First-principles data

crystal, symmetry, method, average distance from Pb to its 3 nearest neighbors [angstrom]
Sr-Au-Pb compound Sr3Au2Pb4, C2/m, PBEsol, 2.944
Pb2HgO2Cl2, C2/m, r²SCAN, 2.396